First-principles data

DFT-PBEsol predicts that orthorhombic MnFe3PtNi (space group Pmm2) (remark: doubtful) has a computed band gap of 0.00 eV.
DFT-HSE06 gives Sc3P2Bi (space group P63/mmc) (-3% uniaxial strain along [0001]) a computed band gap of 0.00 eV.
DFT-HSE06 gives orthorhombic Ba4Au2BiP (space group Pmmm) a computed band gap of 0.40 eV.
HSE06+D3 gives monoclinic C6H8O5 (space group P2/c) (pressure: 4 GPa) a computed band gap of 3.55 eV.